Simulation summary

HSE06 ΔSCF on r2SCAN+rVV10 geometries gives a surface N atom (bonded to Si, and to Ta of the adsorbate; accepting an H bond from N; level with the adsorbate-free surface's top heavy atom) beside the adsorbed product of the step N-TaCl4* + NH3 → N-TaCl3(NH2)* + HCl (earlier: TaCl5 binds at N-H and loses Cl as HCl) on NH2- and NH-covered beta-phase Si3N4(0001) (6.0 and 6.0 per nm², respectively) (coverage 0.67 × 10¹⁴ cm⁻²) (remark: its lab check passed, but had no case like this; the product may have lower forms) a core-level N 1s binding energy (from the vacuum level of the adsorbate-free surface, calibrated to one measured line) of 400.10 eV and a core-level N 1s binding-energy shift (relative to the substrate's own line) of -0.34 eV.

r2SCAN ΔSCF on r2SCAN+rVV10 geometries gives an N atom (in C9H27N3Sn; bonded to 2 C and Sn) of reacted Sn(iPr)(NMe2)3 (turned into C9H27N3Sn (with H2 from the slab, on O)) on OH-terminated α-cristobalite SiO2(101) bearing 4.9 single Si–OH groups per square nanometer (coverage 0.61 × 10¹⁴ cm⁻²) (remark: its lab check passed, but had no case like this; other products may be lower) a core-level N 1s binding energy (from the vacuum level of the adsorbate-free surface, calibrated to one measured line) of 403.97 eV.